DFT results

## tetragonal Ir3Si(101) surface (I4/mcm, no. 140), slab thickness = 10.9 Å
rVV10 results
work function φ: 5.3 eV

## TiRu2Ni3Al4 (P4mm), (110) surface, 4.2 Å film
HSE12s results
work function φ: 4.6 eV

## tetragonal Ir3PtGa4(110) surface (P4/mmm, no. 123), slab thickness = 4.1 Å
PBEsol results
work function φ: 5.0 eV

## orthorhombic CuBiS2(100) surface (Fdd2, no. 43), slab thickness = 5.7 Å
vdW-DF3-opt1 results
work function φ: 5.2 eV

## La3GeN (P4/mbm), (100) surface, 10.5 Å film
HSE06 results
work function φ: 2.0 eV

## Mg3Si2, thin film exposing the (100) face, about 8 Å thick, with indium in place of the outermost magnesium
PBEsol results
work function φ: 3.9 eV

## orthorhombic Co3Ni(001) surface (Pmmn, no. 59), slab thickness = 12.8 Å
r2SCAN results
work function φ: 4.8 eV

## tetragonal VW2(001) surface (I4/mmm, no. 139), slab thickness = 4.6 Å
PBEsol results
work function φ: 3.9 eV

## Ba2Pt2Al (R-3m), (10-10) surface, 6.3 Å film
HSE06 results
work function φ: 2.9 eV

## VSe2, I_Se defect in a sheet, x_I = 4.17%
PBEsol results
remark: doubtful
work function φ: 5.3 eV

## CoPtCuAl5, thin film exposing the (110) face, about 8 Å thick, with indium in place of the outermost aluminum
PBEsol results
work function φ: 4.3 eV

## cubic IrNiSi(110) surface (F-43m, no. 216), slab thickness = 15.4 Å
r2SCAN+rVV10 results
work function φ: 5.1 eV

## orthorhombic LaNi2Al5(010) surface (Immm, no. 71), slab thickness = 14.0 Å
HSE12s+SOC results
work function φ: 4.0 eV

## Ba2AgSi (R3m), (11-20) surface, 6.8 Å film
r2SCAN results
work function φ: 2.6 eV

## tetragonal TaNb2Si2(100) surface (P4/mbm, no. 127), slab thickness = 10.0 Å
optB88-vdW results
work function φ: 4.6 eV

## cubic NpTe(110) surface (Fm-3m, no. 225), slab thickness = 12.9 Å
LDA results
work function φ: 3.4 eV

## rutile MoO2(101) surface (P42/mnm, no. 136), slab thickness = 10.4 Å
r2SCAN results
work function φ: 4.3 eV
measured: MoO2 (P21/c): work function = 5.9 eV (photoemission spectroscopy)

## Co2PdNi6 (C2/m), (001) surface, 14.2 Å film
LDA results
work function φ: 4.4 eV

## trigonal Zr4CSb2As(11-20) surface (P-3m1, no. 164), slab thickness = 7.2 Å
PBEsol results
work function φ: 4.0 eV

## monoclinic Pt4CuSn(100) surface (C2/m, no. 12), slab thickness = 4.4 Å
r2SCAN results
work function φ: 5.1 eV

## CeGa2 (P6/mmm), (11-20) surface, 8.4 Å film
PBEsol results
work function φ: 4.0 eV

## YZrGe (P4/nmm), (100) surface, 4.1 Å film
r2SCAN+SOC results
work function φ: 3.1 eV

## tetragonal Rh5CoAl4(110) surface (P4/mmm, no. 123), slab thickness = 4.2 Å
N12 results
work function φ: 4.6 eV

## rhombohedral PtBi2Se(11-20) surface (R-3m, no. 166), slab thickness = 7.9 Å
optB86b-vdW results
work function φ: 4.5 eV